PBEsol+DMFT gives Ni2 Te1 Y5 [Fmmm, #69] a largest lasting moment of a d shell in the paramagnet of 0.031 μB and a largest instantaneous moment of a d shell of 1.030 μB.
PBEsol+DMFT gives Bi substituting for Si (site 2 of 2) in MoSi7C8 [I-4m2] (1 in 14) a largest lasting moment of a d shell in the paramagnet of 1.307 μB and a largest instantaneous moment of a d shell of 2.075 μB.